Calculated properties

pristine bixbyite-type Y$_{2}$O$_{3}$(111), surface Y atom (bonded to 5 O, and to F of the adsorbate; 0.9 Å below the adsorbate-free surface's top heavy atom; one of 2 alike) beside reacted MoF6 (split into F5Mo (on O and Y) and F (on Y)), coverage 0.52 × 10¹⁴ cm⁻² / r2SCAN+rVV10 (remark: other products may be lower) / shortest bond length Y-O 2.19 Å / longest bond length Y-O 2.35 Å / bond length Y-F (to the adsorbate) 2.40 Å